r²SCAN run on Ba2MnGe2O7 in P-421m finished: magnetic moment per atom = 0.00 Bohr magnetons per atom
r²SCAN run on TiZr6Y17O36 in P1 (remark: the magnetic order is undecided) finished: magnetic moment per atom = 0.02 Bohr magnetons per atom
GGA-PBEsol run on IrBa2O4 in I4/mmm finished: magnetic moment per atom = 0.00 Bohr magnetons per atom
r²SCAN run on ZnNi8Np3 in R-3m finished: magnetic moment per atom = 0.00 Bohr magnetons per atom
r²SCAN run on Ga4Co5Fe in R-3m finished: magnetic moment per atom = 0.00 Bohr magnetons per atom
r2SCAN+rVV10 run on Sr4SnN4 in P-1 finished: magnetic moment per atom = 0.00 Bohr magnetons per atom
r²SCAN run on Al6In17ScO36 in P1 finished: magnetic moment per atom = 0.00 Bohr magnetons per atom
r2SCAN+rVV10 run on RaMo3Te3 in P63/m finished: magnetic moment per atom = 0.00 Bohr magnetons per atom